Calculated properties

With PBEsol ΔSCF on r2SCAN+rVV10 geometries, we obtain for a surface Ta atom (bonded to H and 4 N, and to Si of the adsorbate; 0.5 Å below the adsorbate-free surface's top heavy atom; one of 2 alike) beside reacted trisilylamine (split into SiH2 (on N and Ta), 3 × H (on Ta) and H4NSi2 (on N and Ta)) on bare, distorted (100) surface of cubic TaN (coverage 0.65 per nm²) (remark: its lab check passed, but had no case like this; the thin slab distorts; the surface is metastable, as it has a lower form; the slab is probably too thin, so it may be 0.4 eV off; other products may be lower) a core-level Ta 4f7/2 binding-energy shift (relative to the substrate's own line) of -0.83 eV.